Compound, Symmetry, Case, Functional, Remark, Result
MnNiP, Pnma, -, DFT (LDA), -, electronic density of states near the Fermi level (within about 0.4 eV) 0.681 states/eV per atom; spin polarization ratio near the Fermi energy -44.35 %; largest on-site spin moment 1.907 μB
C2Ge5Si5, P3m1, -, DFT (LDA), -, electronic density of states near the Fermi level (within about 0.4 eV) 0.111 states/eV per atom
Ni2O4Zn spinel, -, -, DFT-PBEsol, -, electronic density of states near the Fermi level (within about 0.4 eV) 0.533 states/eV per atom; spin polarization ratio near the Fermi energy 83.11 %; largest on-site spin moment 0.769 μB
Mo4N6WZr, P3m1, "+3% uniaxial deformation along [1-100], cell otherwise fixed", DFT-r2SCAN, -, electronic density of states near the Fermi level (within about 0.4 eV) 0.427 states/eV per atom; E_strained − E_unstrained 14.86 meV/atom; uniaxial tensile stress (negative in compression) 15.32 GPa
IrO4Pt, Pmmm, -0.5% isotropic strain within the (001) plane, DFT-PBE, -, "electronic density of states near the Fermi level (within about 0.4 eV) 0.504 states/eV per atom; E_strained − E_unstrained 1.116 meV/atom; average in-plane normal stress (+ tensile, − compressive) -2.998 GPa"
Co4Ge7Si, C2, -, DFT (LDA), -, electronic density of states near the Fermi level (within about 0.4 eV) 0.434 states/eV per atom
MnNd2O4, Fmmm, -, DFT-PBEsol, "doubtful: the average over energy may be far from the value at the Fermi level itself, and can even change the other way", electronic density of states near the Fermi level (within about 0.4 eV) 1.593 states/eV per atom
HfN6Nb2Ti3, P3m1, under 2 GPa pressure, DFT-r2SCAN, -, electronic density of states near the Fermi level (within about 0.4 eV) 0.411 states/eV per atom
In3B5N8, Pmm2, at 1 GPa, rev-vdW-DF2, -, electronic density of states near the Fermi level (within about 0.4 eV) 0.222 states/eV per atom
Au4BiIn7, Amm2, +2.4% biaxial (100) strain at constant perpendicular cell length, optB88-vdW, -, electronic density of states near the Fermi level (within about 0.4 eV) 0.380 states/eV per atom
Cd6S3Se2Te, P4/mmm, at 6 GPa, WC, doubtful, electronic density of states near the Fermi level (within about 0.4 eV) 0.154 states/eV per atom
CuMg2, P6_222, -, DFT-PBEsol, -, electronic density of states near the Fermi level (within about 0.4 eV) 0.330 states/eV per atom